DFT results

Formula & Space group & Functional & Result \\
\hline
Cu2Nb4O11 & P1 & hybrid DFT (HSE06) & calculated band gap 1.82 eV \\
La3 N6 O5 Pr1 Si4 & P2$_1$3 & DFT (r2SCAN) & shear modulus 56 GPa; Young's modulus 146 GPa \\